formula, space group, method, result
Ac1 C1 Cl1 N2, P2₁/m, DFT (r2SCAN), Ac 6d orbital occupancy per atom 1.2; centroid of the occupied Ac 6d PDOS (E_VBM = 0) -3.36 eV; Ac 5f orbital occupancy per atom 0.4; centroid of the occupied Ac 5f PDOS (E_VBM = 0) -2.76 eV; C 2p orbital occupancy per atom 1.9; centroid of the occupied C 2p PDOS (E_VBM = 0) -4.48 eV
C3 S2 Sc6, C2/m, DFT (r2SCAN), Sc 3d orbital occupancy per atom 1.8; centre of gravity of the occupied Sc 3d states with respect to the Fermi energy -2.93 eV; C 2p orbital occupancy per atom 3.5; centre of gravity of the occupied C 2p states with respect to the Fermi energy -2.30 eV; S 3p orbital occupancy per atom 4.8; centre of gravity of the occupied S 3p states with respect to the Fermi energy -4.80 eV
Am2 F8 Fr1, C2/m, DFT (r2SCAN), Am 6d orbital occupancy per atom 1.0; centre of gravity of the occupied Am 6d states with respect to the Fermi energy -4.89 eV; Am 5f orbital occupancy per atom 5.8; centre of gravity of the occupied Am 5f states with respect to the Fermi energy -1.21 eV; F 2p orbital occupancy per atom 5.5; centre of gravity of the occupied F 2p states with respect to the Fermi energy -3.96 eV
Ni4PdCu4, I4/mmm, DFT (r2SCAN), Ni 3d orbital occupancy per atom 8.9; centre of gravity of the occupied Ni 3d states with respect to the Fermi energy -1.78 eV; Pd 4d orbital occupancy per atom 9.5; centre of gravity of the occupied Pd 4d states with respect to the Fermi energy -3.17 eV; Cu 3d orbital occupancy per atom 9.8; centre of gravity of the occupied Cu 3d states with respect to the Fermi energy -2.79 eV
Ge1 Nb3 O24 P6, R3, DFT (r2SCAN), Ge 4s orbital occupancy per atom 0.6; centroid of the occupied Ge 4s PDOS (E_VBM = 0) -13.40 eV; Ge 4p orbital occupancy per atom 0.8; centroid of the occupied Ge 4p PDOS (E_VBM = 0) -9.60 eV; Nb 4d orbital occupancy per atom 2.4; centroid of the occupied Nb 4d PDOS (E_VBM = 0) -7.21 eV
Au1 Bi1 F8, P2₁/m, r2SCAN+rVV10, F 2p orbital occupancy per atom 5.5; centroid of the occupied F 2p PDOS (E_VBM = 0) -2.57 eV
Au6 Si2 Y1, P4/mmm, DFT (r2SCAN), Y 4d orbital occupancy per atom 2.1; centre of gravity of the occupied Y 4d states with respect to the Fermi energy -3.22 eV; Au 5d orbital occupancy per atom 9.7; centre of gravity of the occupied Au 5d states with respect to the Fermi energy -4.94 eV; Si 3p orbital occupancy per atom 3.1; centre of gravity of the occupied Si 3p states with respect to the Fermi energy -4.63 eV
Al3 Ba1 Ga4, P4/mmm, DFT (r2SCAN), Ba 5p orbital occupancy per atom 5.9; centre of gravity of the occupied Ba 5p states with respect to the Fermi energy -13.76 eV; Ga 4s orbital occupancy per atom 1.1; centre of gravity of the occupied Ga 4s states with respect to the Fermi energy -6.25 eV; Ga 4p orbital occupancy per atom 2.1; centre of gravity of the occupied Ga 4p states with respect to the Fermi energy -3.37 eV
Pb1 Rb1 Te3 Y1, P2₁/m, r2SCAN+rVV10, Te 5s orbital occupancy per atom 1.8; centroid of the occupied Te 5s PDOS (E_VBM = 0) -10.34 eV; Te 5p orbital occupancy per atom 4.6; centroid of the occupied Te 5p PDOS (E_VBM = 0) -1.79 eV
K2 P2 S7 Sc1, P1̄, r2SCAN+rVV10, K 3p orbital occupancy per atom 6.0; centroid of the occupied K 3p PDOS (E_VBM = 0) -12.82 eV; Sc 3d orbital occupancy per atom 1.6; P 3p orbital occupancy per atom 2.9; S 3p orbital occupancy per atom 4.7; centroid of the occupied S 3p PDOS (E_VBM = 0) -2.11 eV
Ge2 La3 Zn1, Pnma, DFT (r2SCAN), Ge 4s orbital occupancy per atom 1.4; centre of gravity of the occupied Ge 4s states with respect to the Fermi energy -8.12 eV; Ge 4p orbital occupancy per atom 3.2; centre of gravity of the occupied Ge 4p states with respect to the Fermi energy -1.80 eV
Ga3 La2 Pt4 Sn1, P4̄m2, DFT (r2SCAN), Sn 5p orbital occupancy per atom 2.6; centre of gravity of the occupied Sn 5p states with respect to the Fermi energy -3.49 eV